First-principles data

1. LaY2Fe2Ni7 (space group C2, No. 5): DFT (r2SCAN) density of states within about 0.4 eV of the Fermi level 0.719 states/eV per atom, spin polarisation near the Fermi level -40.05 %, largest spin moment on one atom 2.838 μB, energy of mixing from LaY2Ni9 and LaY2Fe9 in the R-3m structure -3.184 meV/atom
2. AgBiOSe (space group P4/nmm), (101) surface, 3.7 Å film: r²SCAN+D3(BJ)-ATM ionization potential 4.54 eV
3. Fe2CuAl3, (110) film, about 8 Å thick, with Au for the outermost Cu: DFT-PBEsol mean distance to the nearest neighbour 2.455 Å, height between the outermost atoms 6.800 Å, distance from a replaced site to the nearest atom of the rest of the film 2.577 Å
4. TiTa2(110) surface (space group I4/mmm, No. 139), 7.0 Å thick layer: DFT (r2SCAN) calculated band gap 0.00 eV
5. ordered TaW0.5Mo0.5 (space group Fm-3m, No. 225): optB86b-vdW density of states within about 0.4 eV of the Fermi level 0.743 states/eV per atom
6. PbSe (space group P63/mmc), (10-10) surface, 14.6 Å film: hybrid DFT (HSE06) ionization potential 4.86 eV
7. Ca2PtGe2 (space group C2/m, No. 12), antimony on the germanium site (SbGe) (4-fold site), substituted fraction x = 1/12: hybrid DFT (HSE06) substitution energy -0.34 eV
8. KTlTe2 (space group I4/mcm, No. 140): vdW-DF3-opt1 energy of formation -0.56 eV per atom